We ran vdW-DF-cx on Ni3Ag3Sn2 [Amm2] and found that its D(E) averaged from about 0.2 eV below to about 0.2 eV above E_F is 0.601 states/eV per atom.
We ran HSE06@PBE on a 2D slab of PbSn3O4 (uniaxial strain of +1.6% in the sheet plane, transverse to the shortest primitive vector, no Poisson relaxation) and found that its calculated min. direct gap is 3.660 eV.